Calculated properties

We ran phonons at Γ and the response to a field (r2SCAN) on CuInHfS3 (space group Cmcm) (temperature: 900, bands: hse06, carriers: electrons, doping: 19) and found that its low-frequency dielectric constant used as input to AMSET is 58.8 and its effective polar optical phonon energy ħω_po is 19 meV.
We ran phonons at Γ and the response to a field (r2SCAN+U) on Zn2Mo3O8 (space group P6_3mc) and found that its low-frequency dielectric constant used as input to AMSET is 13.4 and its effective polar optical phonon energy ħω_po is 61 meV.
We ran phonons at Γ and the response to a field (r2SCAN+rVV10) on silver indium sulfide (space group Pna2_1) (temperature: 600, bands: hse06, carriers: holes, doping: 19) and found that its low-frequency dielectric constant used as input to AMSET is 9.2 and its effective polar optical phonon energy ħω_po is 34 meV.
We ran phonons at Γ and the response to a field (r2SCAN+rVV10) on BaSrMgP2 (space group Cmc2_1) and found that its low-frequency dielectric constant used as input to AMSET is 14.7 and its effective polar optical phonon energy ħω_po is 34 meV.
We ran phonons at Γ and the response to a field (r2SCAN+rVV10) on InAl3Sb4 (space group P-43m) and found that its low-frequency dielectric constant used as input to AMSET is 12.5 and its effective polar optical phonon energy ħω_po is 31 meV.
When SnGe2Te3 (space group Cm) is calculated with phonons at Γ and the response to a field (r2SCAN+rVV10), the low-frequency dielectric constant used as input to AMSET is 111.3 and the effective polar optical phonon energy ħω_po is 18 meV.
We ran phonons at Γ and the response to a field (r2SCAN) on RbRh5S8 (space group C2/m) (temperature: 600, bands: hse06, carriers: holes, doping: 19) and found that its low-frequency dielectric constant used as input to AMSET is 20.7 and its effective polar optical phonon energy ħω_po is 10 meV.
We ran phonons at Γ and the response to a field (r2SCAN) on In2GeS (space group Pna2_1) (temperature: 900, bands: hse06, carriers: holes, doping: 19) and found that its low-frequency dielectric constant used as input to AMSET is 16.2 and its effective polar optical phonon energy ħω_po is 32 meV.